Computed values

We ran rev-vdW-DF2 on SiCH3 on C-precovered Mo(110) (12.5 C/nm²) (1.12 nm² cell) (remark: the surface itself rearranges; the layer rearranges into a lower form than its reference; the layer has a lower arrangement that the search missed; may include a further rebuilding of the surface) and found that its shortest C–Mo bond length between adsorbate and surface is 2.57 angstrom, its shortest H–Mo bond length between adsorbate and surface is 2.17 angstrom, its shortest Si–Mo bond length between adsorbate and surface is 2.43 angstrom, its length of the longest C-H bond within the adsorbed species is 1.13 angstrom and its carbon–silicon bond length in the adsorbate is 1.94 angstrom.